Calculated properties

| Crystal | Space group | Functional | Compression modulus [GPa] | observed |
|---|---|---|---|---|
| Re2WTa | Fm-3m | r²SCAN | 327 | - |
| breyite (CaSiO3) | - | r²SCAN | 83 | CaSiO3 (cubic perovskite, Pm-3m): bulk modulus 232 GPa (extrapolated to zero pressure, with K' = 4.8, multiple-anvil P-V-T) |
| TaIrK2O6 | Fm-3m | r²SCAN | 205 | - |
| Sn4InSb5 | R3m | r2SCAN+rVV10 | 44 | - |
| ordered Ta0.75Nb0.25Tc | Im-3m | r²SCAN | 268 | - |
| GaRh5Ti2 | Pbam | r²SCAN | 233 | - |
| Ga6MgSiO12 | R-3 | r²SCAN | 208 | - |
| SnGe2Te3 | P3m1 | r2SCAN+rVV10 | 37 | - |
| Ru7LiN2 | R3m | r²SCAN | 268 | - |
| Be6Cu | R-3 | r²SCAN | 136 | - |
| MgBe3NOF9 | P3c1 | r2SCAN+rVV10 | 58 | - |
| SnBi2S4 | R-3m | r²SCAN | 26 | - |
| Sn5HgRh4NbSc4Li5 | I-4 | r²SCAN | 108 | - |
| Al2ZnGeN4 | I-4 | r²SCAN | 201 | - |
| ordered Sc0.1Al0.9N | P3m1 | r²SCAN | 203 | - |
| AlGa3Li2As2Te4 | Cm | r2SCAN+rVV10 | 42 | - |